cleavage of one H atom from adsorbed SiH3I to form SiH2I* and H* on the Sc/Si termination of ScSi(010) (axes chosen so that c < a < b) / harmonic transition-state theory on rev-vdW-DF2 (remark: this method missed its lab check on barriers; a pose with a barely broken bond is lower; the path may rise further; the barrier may be far too high, as the path may not begin at the reactant's lowest pose; it probably has a faster way to split; only an estimate, as no saddle converged) / base-10 logarithm of the forward reaction rate constant in s⁻¹ at 200 °C: 0.0 / base-10 logarithm of the forward reaction rate constant in s⁻¹ at 300 °C: 2.3 / base-10 logarithm of the forward reaction rate constant in s⁻¹ at 400 °C: 3.9
zinc-blende GaAs (F-43m), Cr on Ga's site, neutral, 3 unpaired electrons / HSE06 (partly with r2SCAN force constants) + T-matrix and Boltzmann transport (remark: the same calculation in r2SCAN missed its lab check; leaves out scattering by the defect's spin or reorientation; rough, as its electronic state depends on the k-points; rough, as an atom is too loosely held to be harmonic) / n_defect for a 10% reduction in κ_L at room temperature: 1.3e+18 cm⁻³ / n_defect for a 50% reduction in κ_L at room temperature: 4.2e+19 cm⁻³